Simulation summary

| formula | space group | case | theory | remark | result | measured |
|---|---|---|---|---|---|---|
| amorphous In-Ga-Zn oxide (In:Ga:Zn = 2:3:1) | - | Ga atom (bonded to 4 O at 1.82 to 1.93 Å), defect-free, quenched sample 3 | LAK on r2SCAN geometries | such values missed their lab check; a learned potential made the glass | quadrupole coupling C_Q of ⁷¹Ga 20.4 MHz | - |
| BCl3 on fluorinated α-Al2O3(0001) with 5.1 nm⁻² terminal F and 5.1 nm⁻² bridging F | - | not dissociated, surface concentration 0.73E14 cm-2 | ωB97M-V//r2SCAN+rVV10 | not checked against measurements; at best metastable, as a reacted form is lower in r2SCAN+rVV10 | adsorption energy (negative if bound) -0.52 eV | - |
| vitreous Ta2O5 | - | reaction Ta-O + H2S → Ta-SH + H-O of one molecule with one Ta-O bond, one 1.94-Å bond, selected as giving a low product energy, whose attacked Ta carries 6 O and whose leaving O carries 2 Ta set at 133° to the bond, molecule beside it prior to reaction | r2SCAN+rVV10 | a learned potential made the glass; other bonds change too | Bader charge of the attacked Ta 2.99 e; Bader charge of the leaving O -1.14 e; Bader charge of the molecule's S -0.28 e; Bader charge of the transferred H 0.10 e | - |
| GaN, layered hexagonal, buckling suppressed by constraint, cation-site dopants Ca (16.7%) and Si (16.7%) | - | pinned to the wurtzite polymorph's (0001) surface mesh, biaxial in-plane strain of +2%, cation disorder from a single Ga32Ca8Si8N48 SQS | r2SCAN+rVV10 | - | mean Bader charge of Ga 1.66 e; mean Bader charge of Ca 1.42 e; mean Bader charge of Si 3.10 e; mean Bader charge of N -1.86 e | - |
| Ge4SeS3 | P-1 | substitutional arsenic on the sulfur site, ordered alloy, Wyckoff position 2i, coordinated by 3 Ge at an average distance of 2.44 Å | HSE06 | a charge may not be stable; not checked against measurements | emission width at 300 K (electron capture at charge 0) 0.24 eV | - |
| a shorted capacitor of polar (Pca21) HfO2 (001) between Pd(111) electrodes | - | 8 cation planes thick, fcc Pd strained to fit the film, abrupt single-domain model, polarization counted from cubic fluorite | PBEsol on r2SCAN+rVV10 geometries | the same calculation in HSE06 missed its lab check; the electrode is strained by up to 5.3%; an electrode reconstructed | electron barrier (interface that the polarization points away from) 2.36 eV; electron barrier (interface that the polarization points toward) 3.07 eV; hole barrier (interface that the polarization points away from) 2.05 eV; hole barrier (interface that the polarization points toward) 1.35 eV | - |
| monolayer WS2 | - | one impact of a neutral 15 eV Ar atom, arriving at 90° to the surface plane, directed at a point 0.1 Å from the center of the broadest gap among the uppermost atoms, line of approach 1.73 and 1.87 Å from two top sulfur atoms, target at 0 K, depths beneath the host's outermost atom, negative toward the vacuum | r2SCAN molecular dynamics | one trajectory, not a mean | depth of the projectile (at 72.1 fs) -0.83 Å; depth of the projectile (at 86 fs) -1.50 Å; depth of the projectile (at 96.9 fs) -2.16 Å; depth of the projectile (at 107.2 fs) -2.81 Å | - |
| the reaction CH3NC(CH2)NCH3* → CH3NC(CH2)NCH2* + H* on Al/Cu-terminated θ-CuAl2(101) | - | - | RPBE//rev-vdW-DF2 | not checked against measurements | reaction energy (each species adsorbed separately) 0.30 eV | - |
| breaking of the silicon-silicon bond in Si(SiH3)(OH)2-SiH3 (a molecular model of silicon) by the F⁻ ion in water | - | no extra explicit waters, [etchant] = 1 mol/L, by an associative mechanism | LC-ωPBE-D3(BJ)/SMD//B3LYP-D4 | this method missed its lab check; with so few waters the separated reactants lie too high, so the etchant seems too reactive | Gibbs energy of the product complex relative to the separated reactants (25 °C) -122.6 kJ/mol | - |
| 4H-SiC | - | substitutional gallium on the silicon site next to a silicon vacancy defect, Si(h)–Si(h) pair, M = 1 μB (q = 0), M = 2 μB (q = -1), metastable at q = -1 | r²SCAN | the same atoms are lower as another defect; may be a broken-symmetry spin state; the spin is unsure; the pair isn't bound at some charges | mass-weighted displacement ΔQ between the charge states (0/-1) 0.69 amu^½ Å; largest displacement of an atom between the charge states (0/-1) 0.12 Å | - |
| monoclinic HfO2 | P21/c | Mg on Hf's site, charge +1, 1 unpaired electron, no free-carrier scattering, 1e20 defects/cm³, averaged over directions | PBEsol (partly with r2SCAN force constants) + T-matrix and Boltzmann transport | the same calculation in r2SCAN missed its lab check on dopants that give free carriers; the defect's scattering is probably a little low; leaves out scattering by the defect's spin or reorientation; the host's anharmonic force constants fit less well than usual; rough, as a distortion around the defect is nearly unstable | lattice thermal conductivity at 300 K (free paths limited by boundaries to 20 nm) 4.11 W/(m K); lattice thermal conductivity at 300 K (free paths limited by boundaries to 100 nm) 5.52 W/(m K); lattice thermal conductivity at 300 K (free paths limited by boundaries to 1000 nm) 7.08 W/(m K) | - |
| NaCl-type Al0.75Sc0.25N with silicon substituting for 4.17% of the cations and carbon for 4.17% of the anions | - | zero external stress, random alloy modelled by one Al34Sc12Si2C2N46 SQS | r2SCAN+rVV10 | - | effective coordination number of N 5.7; mean bond length of N 2.068 Å; effective coordination number of C 5.3; mean bond length of C 2.073 Å | - |
| hydrogen-terminated silicon (110) surface (one H per topmost atom) after uptake of 1.6 HCl per square nanometer | - | recoil ejection of Cl from the surface, kick along the outward normal to the Cl atom, which has 1 Cl-Si bond to the surface and is outermost, 1.25 nm² cell at 0 K, one trajectory after a recoil of 4.276 eV, the departing fragment being the kicked atoms with any ligands that hung on them, less any that have broken away | r2SCAN molecular dynamics | - | greatest force pulling the departing fragment back 2.62 eV/Å; rise of the departing fragment at the greatest force 1.72 Å | - |
| AlN, layered hexagonal, buckling suppressed by constraint, cation-site dopants B (8.33%) and Gd (8.33%) | - | zero external stress, random alloy modelled by one Al40B4Gd4N48 SQS | r2SCAN+rVV10 | not checked against measurements | energy relative to the wurtzite phase 284.8 meV per formula unit | - |
| O diffusion along the coincidence interface of Mo(110) with TiN(001) | - | commensurate 12:10 interface supercell, rotated 26.2°, TiN strained -1.9%/-4.1% | r²SCAN | this method missed its lab check; an idealized interface | energy of the substitutional O above the most stable state of O there 1.19 eV; energy of the interstitial O above the most stable state of O there 0.00 eV | - |
| Si2CN4 | Aea2 | Nb on Si's site | DD-RSH-CAM | this method missed its lab check on levels | zero phonon line (electron capture at charge +1) 4.06 eV; relaxation energy (electron capture at charge +1) 0.85 eV; mean phonon energy (electron capture at charge +1) 128 meV; classical barrier to nonradiative capture (electron capture at charge +1) 3.05 eV; emission peak if radiative (electron capture at charge +1) 3.21 eV; emission width at 300 K (electron capture at charge +1) 0.78 eV | - |
| gas-phase insertion Pt(CH3)3Cp + SiCl2 → Pt(SiCl2CH3)(CH3)2Cp | - | - | r2SCAN-D4 on a saddle from the learned potential OrbMol-v2 | not checked against measurements; DFT didn't confirm this saddle | transition-state electronic energy relative to the separated reactants (singlet path) 40.9 kJ/mol | - |
| the reaction SiCl4* → SiCl3* + Cl* on Si-terminated CoSi2(111) precovered with 3.6 CO per nm² | - | 1.12 nm² cell | optB88-vdW//rev-vdW-DF2 | the same calculation in rev-vdW-DF2 missed its lab check on clean surfaces' barriers | activation barrier from the adsorbed reactant 1.27 eV; energy of the transition state relative to the gas-phase reactant 0.65 eV; energy of the transition state less that on the clean surface, both relative to the gas 0.02 eV | - |
| TiB2 | P6/mmm | (10-11) surface, AlB2-type structure, 16.3 Å slab, relaxed in the 1×1 cell, cut between atomic planes 1.36 Å apart, with B outermost on both sides | r²SCAN | - | work function 4.5 eV | TiB2 (P6/mmm): work function 4.1 eV (298 K) |
| Re | P63/mmc | Y on Re's site | RPBE on r2SCAN geometries | not checked against measurements; may not be converged with the cell's size | solution energy (against bulk Y) 2.83 eV | - |
| gas-phase protolysis Pt(MeCp)(CH3)3 + CH3SH → Pt(CH3S)(MeCp)(CH3)2 + CH4 | - | - | PW6B95-D3(BJ)//ωB97X-D3(BJ) | the same calculation in ωB97M-V missed its lab check on transition metals' reaction enthalpies | reaction enthalpy at 298 K -79.2 kJ/mol | - |
| InP | - | substitutional chlorine on the phosphorus site, q = 0, Cl displaced into an interstitial–vacancy-like geometry, n_def = 1 × 10²⁰ cm⁻³ | r2SCAN + T-matrix and Boltzmann transport | this method missed its lab check; rough, as an atom is too loosely held to be harmonic | mean phonon-defect scattering rate from the mass change alone (0.5 THz) 7.7e-05 ns⁻¹; mean phonon-defect scattering rate from the mass change alone (1 THz) 0.0016 ns⁻¹; mean phonon-defect scattering rate from the mass change alone (1.5 THz) 0.015 ns⁻¹; mean phonon-defect scattering rate from the mass change alone (2 THz) 0.069 ns⁻¹; mean phonon-defect scattering rate from the mass change alone (3 THz) 0.041 ns⁻¹ | - |
| α-cristobalite SiO2(101) surface with 4.9 single silanol groups/nm² | - | reaction Al-O-H* + SiMe3(NMe2) → Al-O-SiMe3* + HNMe2 (next cycle's ligand exchange; following O-H* + AlMe3 → O-AlMe2* + CH4 and then O-AlMe2* + H2O → O-AlMe(OH)* + CH4 and then O-AlMe(OH)* + H2O → O-Al(OH)2* + CH4; the grafted Al is bonded to one O and one OH of the surface), cell area 1.63 nm² | r2SCAN+rVV10 | this method missed its lab check on barriers; a higher saddle may lie on the way; the barrier may be largely the molecule's release from another site; the saddle covers only a later part of the step; the starting surface has a lower form | activation barrier (from the adsorbed state) 1.21 eV; transition-state energy (relative to the separated reactants) -0.05 eV | - |
| Cl_Se + V_Se pair on opposite faces of a free-standing 2H-MoSe2 monolayer | - | - | HSE06 | such values missed their lab check | transition level above valence band (+1/0) 0.57 eV; transition level below conduction band (+1/0) 1.41 eV; transition level relative to the vacuum level (+1/0) -5.16 eV; transition level above valence band (0/-1) 1.54 eV; transition level below conduction band (0/-1) 0.44 eV; transition level relative to the vacuum level (0/-1) -4.19 eV | - |
| zinc-blende GaAs | F-43m | O on As's site next to Si on Ga's site, charge -1, spin 1/2, about Cs symmetry, nucleus: Ga with 4 As at 2.44 to 2.46 Å, 4.37 Å from the atom with the most spin, mean of 2 alike | DD-PBE0 on HSE06 geometries | this charge is never the stable one | net spin on the atom (in its Voronoi cell) 0.014 electrons | - |
| amorphous In-Ga oxide (In:Ga = 2:1) | - | In atom (bonded to 6 O; 2.44 Å from the defect) at interstitial H (charge +1; as a hydroxyl; nearest metals Ga at 2.3 Å, In at 2.4 Å, Ga at 2.6 Å, In at 3.0 Å and In at 3.4 Å) | LAK on r2SCAN geometries | such values missed their lab check, which had only other elements; a learned potential made the glass | quadrupole coupling C_Q of ¹¹⁵In -264 MHz | - |
| Ge | - | substitutional aluminum atom next to a lattice vacancy, most favourable atomic arrangement for each defect charge | HSE06 | - | transition level above valence band (-2/-3) 0.37 eV; pressure coefficient of the transition level's height above the valence band (-2/-3) 11 meV/GPa; pressure coefficient of the transition level's depth below the conduction band (-2/-3) 39 meV/GPa | - |
| HfN | Fm-3m | Os solute, chemical potentials bounded by the elemental phases or spontaneous vacancy formation, competing compounds not considered | optB86b-vdW on r2SCAN geometries | the same calculation in r2SCAN missed its lab check | equilibrium activation energy of diffusion by Hf vacancies, from its most stable site (Hf-rich) 4.67 eV; equilibrium activation energy of diffusion by N vacancies, from its most stable site (Hf-rich) 3.17 eV; equilibrium activation energy of diffusion by Hf vacancies, from its most stable site (N-rich) 2.60 eV; equilibrium activation energy of diffusion by N vacancies, from its most stable site (N-rich) 7.73 eV | - |
| CoSi | P213 | interstitial nitrogen (N_i) diffusion, at the top of the highest barrier on the 3D diffusion pathway, 3 Si and 3 Co neighboring N | r²SCAN | rough, from a coarse k-mesh | relaxation volume 9.4 Å³ | - |
| wurtzite AlN | P63mc | Be on Al's site next to Be on Al's site, charge -1, spin 1/2, about Cs symmetry, nucleus: N with 1 Be at 1.73 Å and 3 Al at 1.88 to 1.90 Å, 3.29 Å from the atom with the most spin, mean of 2 alike | r2SCAN on HSE06 geometries | in a test radical the isotropic part was over 25% off the all-electron value | isotropic ¹⁴N hyperfine coupling a 2.68 MHz; axial ¹⁴N hyperfine coupling b (A∥ = a + 2b) 1.25 MHz | - |
| bare (-111) surface of monoclinic ZrO2 | - | surface O atom (bonded to 3 Zr, and to Zn of the adsorbate; 0.6 Å below the adsorbate-free surface's top heavy atom) beside intact adsorbed ZnEt2, areal coverage of 0.75 per square nanometer | HSE06 ΔSCF on r2SCAN+rVV10 geometries | its lab check passed, but had no case like this | core-level O 1s binding energy (from the vacuum level of the adsorbate-free surface, calibrated to one measured line) 534.88 eV; core-level O 1s binding-energy shift (relative to the substrate's own line) -0.30 eV | - |
| α-quartz GeO2 | - | nickel in an interstitial position | r2SCAN with HSE06 band edges | a lower state may be missing; a charge may not be stable | lowest stable charge -1 e | - |